When P on Al's site in Al4Sb3As (P-43m) (an ordered alloy) is calculated with r2SCAN+rVV10 with HSE06 band edges (remark: spin-orbit coupling matters here, and is left out; a charge may not be stable), the trap level Et − Ev (+2/+1) is 0.28 eV and the trap depth Ec − Et (+2/+1) is 1.15 eV.
When the reaction Ni(CH2CHCH2)(Cp)* + H* → Ni(Cp)* + CH3CHCH2* on Si-terminated NiSi2(111) precovered with 5.2 H per nm² (in-plane cell area 1.15 nm²) is calculated with harmonic transition-state theory on RPBE//rev-vdW-DF2 (remark: the barrier may be too high, as the path starts above the reactants' lowest state; a lower path, on which other bonds change too, may exist; the path may rise further; only an estimate, as no saddle converged; may be too fast, as any rise to the separated fragments isn't counted), the 200 °C forward rate constant per site at unit coverages, log10(k/s⁻¹) is -4.7, the 300 °C forward rate constant per site at unit coverages, log10(k/s⁻¹) is -1.5 and the 400 °C forward rate constant per site at unit coverages, log10(k/s⁻¹) is 0.7.